First-principles data

C54 TiSi2 (+0.75% uniaxial strain along [010]) was studied in PBEsol, where its maximum first-shell Si–neighbour separation r_max equals 2.772 Å and its mean lateral strain ε_lat equals -0.049 %.
Si2GeSn (Fmm2) was studied in r2SCAN, where its maximum first-shell Si–neighbour separation r_max equals 2.626 Å.